Computed values

Q: What does TASK give for V_Si near the interface of Hf$_{0.5}$Zr$_{0.5}$O$_{2}$/SiO$_{2}$ on Si(001) (1.7 Å inside the Si from Si/SiO$_{2}$ interface 1 (top (001) face of Si), site with 4 bonds to Si) (remark: one site in one model; a nearby site is lower; a lower state of another sort isn't counted; the defect moves or rebonds away from this site; includes a wider rearrangement of the stack; the same calculation in HSE06 missed its lab check)?
A: The effective U for charge state +1 is -0.62 eV and the effective U for charge state 0 is 2.48 eV.

Q: What does HISS give for interstitial H near the interface of Si3N4 on the polar faces of Al0.25Ga0.75N (0.1 Å into the amorphous Si3N4 from interface 2, the N face, (000-1), of Al0.25Ga0.75N against Si3N4, bonded to 1 N at charge +1, bonded to 1 Si at charge -1) (remark: one site in one model; includes a wider rearrangement of the stack; the H stays a proton, with its electrons on the stack's own atoms; its depth differs with its charge; the same calculation in HSE06 missed its lab check)?
A: The effective U for charge state 0 is -3.33 eV.

Task: estimate the HSE06 result for O_i point defect near the interface of a-HfO$_{2}$ on a-SiO$_{2}$ (depth 5.0 Å in amorphous SiO$_{2}$ measured from interface 1, bonds to 1 O and 1 Si in the 0 charge state and to 2 Si in the -2 state) (remark: one site in one model; this method missed its lab check).
Answer: effective U for charge state -1 -0.03 eV

Q: What does TASK give for interstitial H near the pseudomorphic In$_{0.5}$Ga$_{0.5}$As/InP(001) interface (in InP, 3.4 Å from interface 1, +1 charge state attached to 1 P, -1 charge state attached to 1 In) (remark: one site in one model; its depth differs with its charge; the same calculation in HSE06 missed its lab check)?
A: The effective U for charge state 0 is -0.72 eV.

Task: estimate the HSE06 (relaxed in HSE06) result for O_i in a-Ga$_{2}$O$_{3}$ (at the position where it settles into a peroxide moiety at charge 0, one O bridging Ga atoms at 1.95 and 1.97 Å, the other bridging Ga atoms at 1.91 and 2.03 Å) (remark: a learned potential made the glass; not checked against measurements, and a related check on crystals missed; one site in one model; includes a lasting rearrangement of the glass).
Answer: effective correlation energy U -0.71 eV

Q: What does HSE06 give for oxygen vacancy near the a-La$_{2}$O$_{3}$/a-SiO$_{2}$ interface (2-coordinated site (all Si) in amorphous SiO$_{2}$, 3.3 Å away from interface 1) (remark: one site in one model; not converged with the cell's size; this method missed its lab check)?
A: The effective U for charge state -1 is -0.84 eV.

Task: estimate the HSE06 result for an Al vacancy near the interface of SiO$_{2}$ on the polar faces of Al$_{0.25}$Ga$_{0.75}$N (IF 1, metal-face (0001) Al$_{0.25}$Ga$_{0.75}$N against SiO$_{2}$, depth 5.9 Å in Al$_{0.25}$Ga$_{0.75}$N, NN: 4 N) (remark: one site in one model; the defect moves or rebonds away from this site; includes a wider rearrangement of the stack; not converged with the cell's size; an unsure charge correction; this method missed its lab check).
Answer: effective U for charge state +3 0.92 eV

Task: estimate the r2SCAN result for an H interstitial near the Al$_{2}$SiO$_{5}$/GaN(0001) interface (in a-Al$_{2}$SiO$_{5}$, 2.8 Å from interface 2 with the N face (000$\bar{1}$) of GaN, relaxed with 1 O bond(s) at charge +1 and 1 Al bond(s) at charge -1) (remark: one site in one model; not converged with the cell's size; its depth differs with its charge; the same calculation in HSE06 missed its lab check).
Answer: effective U for charge state 0 -2.97 eV